Task: estimate the r²SCAN result for the recoil ejection of O from the surface of bare bixbyite In2O3(111) (oxygen at the very top of the slab, attached through 3 O–In bonds, recoiling perpendicularly outward, 0 K, 1.78 nm² cell).
Answer: mean d_O-In to the surface prior to the kick 2.14 angstrom, initial Bader charge of the O recoil atom -1.22 e and mean Bader charge ⟨q_In⟩ of its bonding partners before the recoil 1.90 e